{"compound": "Ta2RuCo2Ni3", "space_group": "Amm2", "method": "rev-vdW-DF2", "remark": "doubtful: it includes the strain energy of another functional's geometry", "energy of mixing from Ta2RuCo5 and Ta2RuNi5 in the Cmmm structure [meV/atom]": 0.206}